Simulation summary

SCAN+rVV10 gives the point defect P_Se (site 1 of 4) in 6R-TaSe₂ (1 in 16) a substitution energy of 0.8 eV. HSE06 predicts that ordered Si₀.₇₅Ge₀.₂₅C (Amm2) has a reciprocal of the direction-averaged inverse hole effective mass of 0.756 m0 and a ΔH_mix relative to SiC (P42/mnm) and GeC (P42/mnm) of 10.77 meV/atom.